Calculated properties

When atomic B on the stepped Mo(321) surface (B at 1.8 at./nm², strongest binding site) is calculated with BEEF-vdW on rescaled rev-vdW-DF2 geometries (remark: the same calculation in rev-vdW-DF2 missed its lab check on pure metals), the reaction energy ΔE of BH3(g) → B(ads) + 3/2 H2(g) (ΔE < 0 exothermic) is -1.07 eV. When a Ga atom occupying an Al lattice site in corundum (Al2O3) (charge +1, spin 1/2, about C1 symmetry, nucleus: Al with 6 O at 1.85 to 1.97 Å, 3.33 Å from the atom with the most spin) is calculated with DFT-HSE06, the net spin within the atom's Voronoi cell is -0.001 electrons, the spin-up minus spin-down s occupation in the atom's PAW sphere is -0.001 electrons and the p-orbital spin population in the atom's PAW sphere is -0.001 electrons. When the reaction O-H* + Hf(NEtMe)4 → O-Hf(NEtMe)3* + HNEtMe (with further changes of bonds; Hf(NEtMe)4 = tetrakis(ethylmethylamido)hafnium) on amorphous SiO2 with 4.1×10¹⁴ OH/cm² (in-plane cell area 1.45 nm², pressure of the gas 10 Pa) is calculated with transition-state theory on ωB97M-V//r2SCAN+rVV10 (remark: r2SCAN+rVV10 missed its lab check on sticking probabilities; an upper limit; no saddle was found; one patch of a glass that a learned potential made; other bonds change too; the slab has a lower form), the log₁₀ of the net reaction rate per surface site (s⁻¹) at 150 °C, side reactions ignored is 4.1, the log₁₀ of the net reaction rate per surface site (s⁻¹) at 250 °C, side reactions ignored is 4.1, the log₁₀ of the net reaction rate per surface site (s⁻¹) at 350 °C, side reactions ignored is 4.0 and the log₁₀ of the net reaction rate per surface site (s⁻¹) at 450 °C, side reactions ignored is 4.0. When the N-N pair (N_O–N_O) in c-In2O3 (charge +3, spin 1/2, about C1 symmetry, nucleus: In with 5 O at 2.08 to 2.17 Å, 2.75 Å from the atom with the most spin) is calculated with DFT-HSE06 (remark: the isotropic part lacks core polarization), the isotropic hyperfine coupling constant a_iso for ¹¹⁵In is 21.6 MHz and the anisotropic ¹¹⁵In hyperfine interaction constant b (A∥ = a + 2b) is 2.53 MHz. When a Cu atom occupying a Hf lattice site in monoclinic HfO2 (overall spin moment 1 μB when the defect charge is 0, 2 μB when it is -1, metastable arrangement when it is 0) is calculated with HISS (remark: the same atoms are lower as another defect; may be a broken-symmetry spin state; the spin is unsure), the mass-weighted lattice relaxation ΔQ between the 0 and -1 charge states is 3.18 amu^½ Å and the maximum atomic displacement between charge states 0 and -1 is 0.13 angstrom. We ran r2SCAN + Boltzmann transport with electron-phonon scattering on CsCl-type MgRh (Pm-3m) (remark: this method missed its lab check) and found that its ρph(295 K) is 4.22 μΩ·cm and its λ_mfp at 295 K, from ρλ/ρe-ph is 18.3 nm. When the gas-phase reaction TaCl5 + H2 → TaHCl4 + HCl is calculated with PBE0-D3(BJ) (remark: not checked against measurements; the saddle lies below the separated products), the enthalpy of activation, ΔH‡, at T = 298 K for a single step, with separated reactants as the zero of enthalpy is 105.1 kJ mol⁻¹ and the entropy change from separated reactants to the transition state of one step (298 K, 1 bar) is -110 J/(mol K). When a Zn atom (bonded to 4 O at 1.97 to 2.00 Å) (the lower in coupling of 2 such) in amorphous InZnO_x (In/Zn = 1/3) (quenched structure 1, no defects) is calculated with HSE06 on r2SCAN geometries (remark: such values missed their lab check; a learned potential made the glass; the sign means little, as η is near 1), the C_Q(⁶⁷Zn) is -15.5 MHz. We ran transition-state theory on rev-vdW-DF2//r2SCAN+rVV10 on the reaction MoF6 → MoF5* + F* at a full inhibitor layer of acetic acid (bound by AcOH + NH2* → C2H3O2* + NH3; 4.3 per nm²) on NH2/NH-terminated amorphous Si3N4 (4.3 NH2/nm², 4.3 NH/nm²) (in-plane cell area 1.16 nm², pressure of the gas 10 Pa) (remark: not checked against measurements; from a constrained structure, not a true saddle; its edge-sharing tetrahedra may be unusually reactive; one patch of a glass that a learned potential made; the slab has a lower form; with estimated vibrations) and found that its kB T² d ln k/dT for the reaction from the adsorbed state at 400 °C is 0.52 eV, its log10(k/s⁻¹) from the adsorbed state at 400 °C is 7.1, its lg(k_rev/s⁻¹), T = 400 °C is 6.5 and its log10 of the forward rate per site in s⁻¹ at 400 °C, ignoring the reverse reaction is -1.8. We ran DFT-HSE06 on a single vacancy in α-Ge (at the measured lattice, charge -1, spin 1/2, about Cs symmetry, nucleus: Ge with 4 Ge at 2.46 to 2.53 Å, 5.75 Å from the atom with the most spin) (remark: probably depends on the cell's size; sensitive to the k-mesh) and found that its net spin within the atom's Voronoi cell is 0.036 electrons, its spin-up minus spin-down s occupation in the atom's PAW sphere is 0.005 electrons and its p-orbital spin population in the atom's PAW sphere is 0.018 electrons. When the gas-phase reaction Zn(OtBu)2 + H2S → Zn(OtBu)(SH) + tBuOH is calculated with r2SCAN-D4//PBE0-D3(BJ) (remark: not checked against measurements; the reactants first form a complex; the barrier from the reactants' complex may be much higher), the enthalpy of activation, ΔH‡, at T = 298 K for a single step, with separated reactants as the zero of enthalpy is -28.5 kJ mol⁻¹. We ran a collision-limit estimate on PBE0-D3(BJ) on the gas-phase reaction [Ga(NMe2)]2 → 2 Ga(NMe2) (remark: not checked against measurements) and found that its upper limit of log10 k∞ (k∞ in s⁻¹) at 200 °C is 9.2, its upper limit of log10 k∞ (k∞ in s⁻¹) at 300 °C is 10.8 and its upper limit of log10 k∞ (k∞ in s⁻¹) at 400 °C is 11.9. When an In atom (bonded to 4 O; 3.16 Å from the defect) at an O vacancy (charge +2; the missing O was bonded to 1 In, 1 Ga and 1 Zn; nearest metals Zn at 2.4 Å, In at 2.5 Å, Ga at 2.7 Å, Zn at 3.0 Å and In at 3.2 Å) in InGaZnO4 (amorphous, low density, 5.53 g/cm³) is calculated with DFT-r2SCAN (remark: such values missed their lab check, which had only other elements; a learned potential made the glass), the C_Q(¹¹⁵In) is 278 MHz and the quadrupole asymmetry parameter η is 0.28. We ran DFT-HSE06 on the Σ11 (441)/(-2-25)[1-10] asymmetric tilt grain boundary in rock-salt MgO (remark: from thin grains and few k-points, so it can be tenths of an eV off; the two grains' band edges are offset, which narrows the gap) and found that its theoretical energy gap is 3.74 eV, its highest occupied level relative to the bulk valence band maximum is 0.35 eV and its lowest unoccupied state energy referenced to the bulk conduction-band minimum is -1.42 eV. We ran r2SCAN+rVV10 on the 180° domain wall parallel to (31-40) in ZnSe (wurtzite, P6_3mc) (kinked IDB*, kink spacing 3½ cells, migrating by kink motion, +3% biaxial strain perpendicular to the polar axis) (remark: not checked against measurements) and found that its σDW is 127.8 mJ/m², its domain-wall sideways-motion barrier per unit area (entire wall advancing one step) is 51.3 mJ/m², its activationless field for motion of the whole domain wall at 0 K is 20 MV/cm and its ΔP across the domain wall is 109.5 μC cm⁻². When the gas-phase dissociative ionization e⁻ + dioxane → C4H7O2⁺ (SMILES [CH]1COCCO1) + H + 2 e⁻ (parent molecule: 1,4-dioxane) is calculated with r2SCAN-D4//ωB97X-D3(BJ), the thermochemical threshold at 0 K is 10.37 eV. We ran B2GP-PLYP-D3(BJ)//ωB97X-D3(BJ) on the W(CF3)F4 + F⁺ + 2e⁻ channel in the electron ionization of gas-phase W(CF3)F5 (remark: not checked against measurements) and found that its thermochemical threshold at 0 K is 21.78 eV. When a Ga atom (with a share of the trapped electrons; neighbours O at 1.81, 1.85 and 1.93 Å; nearest metal In at 2.67 Å; 1.91 Å from the defect) at an O vacancy (charge 0; the missing O was bonded to 3 In and 1 Ga; nearest metals In at 1.8 Å, Ga at 1.9 Å, In at 2.6 Å, In at 3.4 Å and In at 3.6 Å) in amorphous In-Ga-Zn oxide (In:Ga:Zn = 2:1:1) is calculated with DFT-r2SCAN (remark: not checked against measurements; a learned potential made the glass; with the core hole its sign may differ), the Ga 1s XPS binding energy shift (initial-state approximation) referenced to the mean of all Ga sites in the defect-free film is -0.02 eV and the initial-state ΔBE(Ga 1s) vs. the same atom without the defect is 0.20 eV. We ran DFT-PBEsol on the [1-10] step on the (110) surface of W (Im-3m) (unreconstructed, monatomic height) (remark: the same calculation in r2SCAN+rVV10 missed its lab check) and found that its step energy ratio β/β_[1-11] (per unit length) is 1.14 and its isolated-step energy per unit length (extrapolated from terrace widths of 4.7 to 14.2 Å) is 236.4 meV/Å. When O_i in a-In-Ga-Zn-O (In:Ga:Zn = 4:2:3) (at a site where it rests at charge 0 as a peroxide ion, with O bonded to Zn at 1.91 Å, Zn at 2.05 Å, and O bonded to In at 2.13 Å, In at 2.28 Å, In at 2.52 Å) is calculated with HSE06 (relaxed in HSE06) (remark: a learned potential made the glass; not checked against measurements, and a related check on crystals missed; one site in one model), the effective U of the defect is -1.53 eV. We ran rev-vdW-DF2//r2SCAN+rVV10 on the reaction TiCl3* → TiCl2* + Cl* (further dissociation; following TiCl4 → TiCl3* + Cl*; the grafted Ti is bonded to three Rh of the surface) on adsorbate-free Rh(111) (0.99 nm² slab cell) (remark: not checked against measurements; its electronic state is in doubt; r2SCAN+rVV10's magnetism here may be an artefact) and found that its barrier height is 0.15 eV and its reverse reaction barrier is 0.01 eV. When tetrakis(dimethylamido)zirconium adsorbed on a full inhibitor layer of acetic acid (bound by AcOH + OH* → C2H3O2* + H2O; 4.5 per nm²), less one molecule per cell, on hydroxylated m-ZrO2(-111), bridging OH coverage 4.5 nm⁻² (lateral cell area: 1.33 nm²) is calculated with r2SCAN+rVV10, the nearest-neighbor distance from the molecule's N to surface H is 1.54 angstrom, the shortest distance from the molecule's Zr to an inhibitor's O is 2.49 angstrom, the elevation of the precursor's Zr above the highest non-hydrogen atom of the undisturbed layer is 0.6 angstrom and the sum of the Bader net atomic charges over the adsorbed molecule is 0.11 e. We ran DFT-HSE06 on the I adatom defect in free-standing monolayer WS2 (2H phase) (remark: such sites, shapes and spins missed their lab check) and found that its μ_spin, net, at charge +1 is 0.0 μB, its nearest-neighbour I–S distance in charge state +1 is 2.40 angstrom, its Δz of I above the outermost atomic plane (q = +1) is 2.32 angstrom, its Bader charge of the I atom in charge state +1 is 0.26 e, its μ_spin, net, at charge 0 is 1 μB and its nearest-neighbour I–S distance in charge state 0 is 2.96 angstrom. We ran RPBE//rev-vdW-DF2 on CCC(ads) → C2(ads) + C(ads) on mixed-terminated (Co/Si) CoSi(100) and found that its activation energy from the adsorbed reactant is 1.25 eV.